Computed values

Task: estimate the hybrid DFT (HSE06) result for In3PAsSb (Pm) (-2.4% uniaxial strain along [100]).
Answer: calculated direct gap E$_g$,dir 0.316 eV and median optical transition energy 3.942 eV

Q: What does rVV10 give for C$_6$H$_{14}$F$_2$N$_2$O$_{10}$Sn$_2$ (P$\bar{1}$) (under 1 GPa)?
A: The calculated direct gap E$_g$,dir is 2.841 eV.

Q: What does r²SCAN+D4 give for C$_2$N$_2$O (Cmce)?
A: The calculated direct gap E$_g$,dir is 5.394 eV.

Q: What does DFT (r2SCAN) give for GaAlSe2 (I4/mcm) (+0.5% biaxial strain in the (001) plane)?
A: The calculated direct gap E$_g$,dir is 0.421 eV.